Computed values

Compound; Space group; Case; Theory; Remark; Result
monoclinic hafnium oxide; -; substitutional calcium on the hafnium site adjacent to substitutional tungsten on the hafnium site, charge +1, spin 1/2, about C1 symmetry, nucleus: O with 2 Hf at 2.09 to 2.22 Å and 1 Ca at 2.27 Å, with the most spin; r2SCAN on HSE06 geometries; "this charge is never the stable one; in a test radical the isotropic part was over 25% off the all-electron value"; "isotropic hyperfine parameter a for ¹⁷O -85.6 MHz; ¹⁷O dipolar hyperfine coupling T (A∥ = a_iso + 2T) -111 MHz"
α-alumina; R3̄c; substitutional zinc on the aluminum site adjacent to the aluminum vacancy, charge -1, spin 3/2, about C1 symmetry, nucleus: O with 2 Al at 1.85 to 1.91 Å and 1 Zn at 2.14 Å, 3.12 Å from the atom with the most spin; PBEsol on HSE06 geometries; the ground state is unsure; "isotropic hyperfine parameter a for ¹⁷O -9.76 MHz; ¹⁷O dipolar hyperfine coupling T (A∥ = a_iso + 2T) -24.4 MHz; oxygen-17 quadrupole coupling constant (QCC) -8.42 MHz; site spin magnetisation (Voronoi-cell integration) 0.632 electrons"
HfZrO4; Pc; Al on Zr's site next to W on Hf's site, polar orthorhombic phase, Hf and Zr in alternate (001) planes, charge -3, spin 1, about C1 symmetry, nucleus: O with 1 Al at 1.83 Å, 1 W at 2.09 Å and 1 Zr at 2.12 Å, 2.09 Å from the atom with the most spin; HSE06; -; "isotropic hyperfine parameter a for ¹⁷O -4.79 MHz; ¹⁷O dipolar hyperfine coupling T (A∥ = a_iso + 2T) -4.55 MHz; site spin magnetisation (Voronoi-cell integration) 0.102 electrons; N_s↑ − N_s↓ in the atom's PAW sphere 0.001 electrons; spin-up minus spin-down p occupation in the atom's PAW sphere 0.045 electrons"
monoclinic zirconia; -; substitutional chromium on the zirconium site, charge 0, spin 1, about C1 symmetry, nucleus: O with 1 Cr at 1.79 Å and 2 Zr at 2.25 to 2.27 Å, 1.79 Å from the atom with the most spin; DD-PBE0 on HSE06 geometries; -; "isotropic hyperfine parameter a for ¹⁷O 5.71 MHz; ¹⁷O dipolar hyperfine coupling T (A∥ = a_iso + 2T) -7.22 MHz; oxygen-17 quadrupole coupling constant (QCC) 3.43 MHz; site spin magnetisation (Voronoi-cell integration) -0.054 electrons"